According to MACE-MPA-0 (machine-learned potential), TaCo2P2 in P-3m1, trigonal (remark: without LO-TO splitting) has an ω_max(Γ) of 386 cm^-1.
According to rVV10, Hg2Te2SeS3 in Cm, monoclinic has an E_form of -0.10 eV per atom.
At the DFT-HSE06 level, NaTlCdSe2 in C2/m, monoclinic shows a theoretical band-gap energy of 1.63 eV.
According to BLYP, Ta4Nb3 in P6/mmm, hexagonal (remark: doubtful: it includes the strain energy of another functional's geometry) has an E_form of 0.18 eV per atom.
According to DFT-HSE06, TlLaSTe in R3m, rhombohedral (in the unit cell of KLaSTe) has a theoretical lowest direct band-gap energy E_dir of 2.821 eV.
According to r2SCAN+rVV10+SOC, tetradymite (Bi2Te2S) in R-3m (-3% uniaxial strain along [11-20]) has an energy relative to the unstrained structure of 5.341 meV/atom and a σ_uniaxial (tensile > 0) of -1.823 GPa.
According to rSCAN, Cs3Au2I in P4/mmm has a theoretical lowest direct band-gap energy E_dir of 2.473 eV.
According to DFT-r2SCAN, calcium stannate in R-3, rhombohedral (+1% biaxial strain parallel to (0001)) has a frequency of the lowest Γ-point optical mode (negative values denote imaginary frequencies) of 156.7 cm^-1, a direction-averaged optical dielectric constant of 3.610, a directionally averaged long-wavelength refractive index of 1.900 and an extraordinary minus ordinary refractive index of -0.098.
At the DFT-PBEsol level, TiRhAs in F-43m (+2% uniaxial strain along [111]) shows an energy relative to the unstrained structure of 3.913 meV/atom and a σ_uniaxial (tensile > 0) of 3.812 GPa.
At the HISS level, SnSi4Ge3C2 in Imm2, orthorhombic shows a mean atomic volume of 17.0 Å3/atom.
In experiments on Al2O3 (α (sapphire), R-3c), the band gap is 8.8 eV. According to PBE0, alumina in C2/m, monoclinic has a theoretical lowest direct band-gap energy E_dir of 7.282 eV.
According to DFT (LDA), PtPb2 in Fm-3m, cubic has a frequency of the lowest Γ-point optical mode (negative values denote imaginary frequencies) of 100.5 cm^-1.
At the DFT-HSE06 level, TiRuRh2 in P4/mmm, tetragonal shows an E_form of -0.60 eV per atom.
At the DFT-PBEsol level, BaAlZn2Ga2 in P-3m1, trigonal (in the unit cell of BaMgZn2Ga2) shows a near-Fermi-level density of states (DOS, window half-width ≈ 0.2 eV) of 0.470 states/eV per atom, an orientationally averaged unscreened plasma frequency of 5.671 eV, a basal-plane Drude plasma energy ħω_p of 6.461 eV, a Drude plasma energy ħω_p along the c axis of 3.605 eV, a ρ × λ (directional average) of 13.06 10⁻¹⁶ Ω m² and a bulk resistivity × MFP, basal plane of 10.56 10⁻¹⁶ Ω m².
According to DFT-r2SCAN, Sr2AlO3H in I4mm, tetragonal (-1.5% biaxial strain parallel to (110)) (remark: without LO-TO splitting) has an ω_max(Γ) of 985 cm^-1.
According to HISS, Hg3Ag in Cmmm has a frequency of the lowest Γ-point optical mode (negative values denote imaginary frequencies) of 33.36 cm^-1.
According to PET-OMAD-S (machine-learned potential), WAl in Fd-3m has a Voigt–Reuss–Hill shear modulus of 45.11 GPa, a modulus of elasticity (Hill average) of 125.8 GPa, a C11 of 206.9 GPa, a C12 of 195.9 GPa, a C44 of 125.1 GPa and a Voigt-Reuss-Hill Poisson ratio ν_VRH of 0.395.
According to PET-OMat-S (machine-learned potential), Ba2FeO3 in Immm, orthorhombic has a mean atomic volume of 18.2 Å3/atom.
According to DFT-HSE06, BeAg2GeTe3Se in P1 (-1.5% biaxial strain in the (001) plane) has a frequency of the lowest Γ-point optical mode (negative values denote imaginary frequencies) of 31.97 cm^-1.
According to DFT-PBEsol, Mg3CdS4 in P-43m, cubic has a mean atomic volume of 23.1 Å3/atom.
At the DFT-r2SCAN level, Cd2Hg2SeS3 in C2, monoclinic shows a density of 6.267 g/cm3, a nearest-neighbor distance averaged over all atoms of 2.563 Å, a unit-cell edge length a of 13.35 Å, a b-axis length of 5.963 Å, a cell length c of 5.960 Å and a conventional-cell β of 116.5 degrees.
According to MACE-MPA-0 (machine-learned potential), Sc2Co4BCSi2 in Amm2, orthorhombic has a mean atomic volume of 11.6 Å3/atom.
At the rVV10 level, TiMo3Se2Te6 in P3m1, trigonal (ε_[1-100] = +2%, uniaxial) shows a mean atomic volume of 25.9 Å3/atom.
At the DFT-r2SCAN level, Zr6Ga2P in P-62m shows a ρph(300 K) in the ab plane of 115.2 μΩ·cm, a ρc (phonon-limited, 300 K) of 29.10 μΩ·cm, an electron-phonon interaction constant lambda of 0.505 and a conduction-electron mean free path at 300 K of 3.433 nm.